When SeS (P1) (at 6 GPa) is calculated with r²SCAN+D3(BJ), the effective mass of electrons is 0.18 m_0.